r²SCAN run on hcp Ru (10-11)[1-210] symmetrical tilt grain boundary containing Cl, substituted for Ru, areal solute concentration 7.6 atoms/nm² (remark: the solute changed the boundary's structure) finished: minimum Cl-Ru internuclear distance = 2.22 Å, shortest Cl-Cl contact = 2.70 Å, q_Bader(Cl solute) = -0.50 e, additional expansion perpendicular to the boundary plane vs. the clean boundary = -0.03 Å
r²SCAN run on Ru2Al3 (space group I4/mmm), one Cl atom captured by the Ru monovacancy, Cl coordination: 4 Ru + 5 Al, one Al atom shifted from Al site to Ru site finished: shortest chlorine-ruthenium distance = 2.33 Å, shortest chlorine-aluminum distance = 2.70 Å, distance from Cl to the nearest ideal Al lattice site (vacant) = 0.22 Å